First-principles data

PET-MAD-S 1.6 (machine-learned potential) run on Mg4RhCu3 (P4/mmm, no. 123), neutral magnesium antisite on the copper site (MgCu) (site 1 of 3), 32-atom cell, from the pure elements finished: E_form = 0.48 eV